crystal  symmetry  case  theory  result
Pb3Sn2Se2Te3  C2/m, no. 12  (100) slab, d_slab = 12.8 Å  LDA  ionization energy 4.47 eV
Zr2WTiTe8  P-1, no. 2  -  optB88-vdW  density of states N(E) averaged over approximately E_F ± 0.4 eV 0.566 states/eV per atom